DFT results

Y2AuGe in Amm2 / r2SCAN with spin-orbit coupling / r2SCAN mean spin splitting at EF 142 meV
NbTe4 in P4/ncc / symmetry alone (an inversion centre) / r2SCAN mean spin splitting at EF 0.000 meV
ScHf3Si4 in Pm / r2SCAN with spin-orbit coupling / r2SCAN mean spin splitting at EF 45 meV